| formula | functional | remark | substitution energy E_sub (Si on the Pd site, elemental solid reference states) [eV] | E_seg (vs. equivalent site 3.9 Å deep, negative when this site is preferred) [eV] |
|---|---|---|---|---|
| one Si dopant at a first-layer Pd lattice site of the Pd(100) slab | BEEF-vdW on rescaled rev-vdW-DF2 geometries | the same calculation in rev-vdW-DF2 missed its lab check on pure metals | -2.11 | -0.31 |